Computed values

## CrSr5N5 (C2/m)
r2SCAN results
calculated smallest direct gap: 0.54 eV

## Ga5FeTi (P4/mmm)
r2SCAN results
average Bader charge of Ti: 1.22 e
average Bader charge of Fe: -0.24 e
average Bader charge of Ga: -0.20 e

## Sr2KSbCl8 (P2/m)
r2SCAN+rVV10 shifted to the HSE06 gap results
589 nm refractive index for polarization 15° off the c-axis: 1.84
index of refraction at 15° to the a-axis for a wavelength of 589 nm: 1.86
RI at 589 nm (along b): 1.86

## IrRhNbTi (I-4m2)
r2SCAN results
magnitude of the Nb quadrupole coupling constant: 7.94 MHz
maximum niobium nuclear quadrupole resonance (NQR) frequency: 1.32 MHz
zz component of the Rh electric-field-gradient tensor in its principal axis system: 4.18 ×10²¹ V/m²
rhodium electric field gradient (EFG) asymmetry parameter: 0.00

## Zn2Pd4MgY (R-3m)
r2SCAN results
yttrium 4d density of states at the Fermi energy per eV per yttrium atom: 0.66
palladium 4d density of states at the Fermi energy per eV per palladium atom: 0.19
zinc 3d density of states at the Fermi energy per eV per zinc atom: 0.007

## In2BiS4 (P4/nnc)
r2SCAN+rVV10 results
n(S 3p) per atom summed over filled states: 4.6
occupied S 3p band center relative to the valence band maximum: -2.27 eV

## In2CuIr2FeTi2 (P-4m2)
r2SCAN results
resistivity × MFP, worst axis: 19.3 ×10⁻¹⁶ Ω m²

## SnV2(P2O7)2 (P1)
HSE06 results
calculated E_g: 3.2 eV

## AlZn4Zr5 (P4/mmm)
r2SCAN results
n(Zr 4d) per atom summed over filled states: 3.5
E_F-referenced center of mass of the occupied Zr 4d partial DOS: -1.94 eV
n(Zn 3d) per atom summed over filled states: 9.9
E_F-referenced center of mass of the occupied Zn 3d partial DOS: -7.49 eV
n(Al 3p) per atom summed over filled states: 2.3
E_F-referenced center of mass of the occupied Al 3p partial DOS: -2.80 eV

## InRhTm (P-62m)
r2SCAN results
λ at the reflectance dip: 550 nm
minimum reflectance of the dip: 44 %

## Mn2CrC (P21/m)
r2SCAN results
largest sphere-integrated spin magnetisation: 2.70 Bohr magnetons

## ScZr2AuN (P4/mmm)
r2SCAN results
zz component of the Sc electric-field-gradient tensor in its principal axis system: -6.51 ×10²¹ V/m²
scandium electric field gradient (EFG) asymmetry parameter: 0.00
magnitude of the Sc quadrupole coupling constant: 34.6 MHz
maximum scandium nuclear quadrupole resonance (NQR) frequency: 7.42 MHz
zz component of the Zr electric-field-gradient tensor in its principal axis system: -14.7 ×10²¹ V/m²
zirconium electric field gradient (EFG) asymmetry parameter: 0.28